First-principles data

When polar orthorhombic HfO2 (space group 29) with a cation-site Si fraction of 6.25% ((111) film at +1% biaxial strain, one quasi-random Hf30Si2O64 cell, uniform polarization reversal with oxygen crossing the cation planes, through Pbcm) is calculated with DFT (PBEsol) (remark: not checked against measurements), the energy barrier for polarization reversal is 206.8 meV per formula unit, the energy of the switched state relative to the initial state, with the dopant sites unchanged is 4.4 meV per formula unit and the P_s along c (ΔP/2) is 82.6 μC cm⁻².
We ran DFT (r2SCAN) on an O atom (bonded to 1 In, 1 Ga and 1 Zn; 2.97 Å from the defect) at interstitial H (charge +1; as a hydroxyl; nearest metals Zn at 2.5 Å, Ga at 2.6 Å, In at 2.6 Å, Zn at 2.9 Å and In at 3.1 Å) in InGaZnO4 (amorphous, quench rate = 270 K/ps) (remark: not checked against measurements; a learned potential made the glass; without the cell's charged background, about 0.2 eV higher per unit of positive charge; with the core hole its sign may differ) and found that its initial-state O 1s core-level shift (CLS) from the mean O binding energy in the defect-free film is -0.36 eV and its initial-state ΔBE(O 1s) vs. the same atom without the defect is 0.10 eV.
We ran one-shot HSE06 on r2SCAN+rVV10 orbitals and geometries on a free-standing (001) film of 6 cation layers cut from anatase (I41/amd) TiO2 (2×2 cell, with 8 H2O taken up on each face per 57 Å² cell) (remark: the same calculation in r2SCAN+rVV10 missed its lab check) and found that its surface energy σ (mean of both faces, relative to the crystal and free H2O at 0 K) is -0.56 J/m² and its adsorption energy per H2O relative to the bare film (negative if favorable) is -0.733 eV.
We ran r2SCAN+rVV10//rev-vdW-DF2 on the MoO2(C2H4)F adsorbate on Mo(110) (remark: the same calculation in rev-vdW-DF2 missed its lab check) and found that its formation energy relative to Mo(s), CH4(g), HF(g), H2O(g) and H2(g) is -2.88 eV.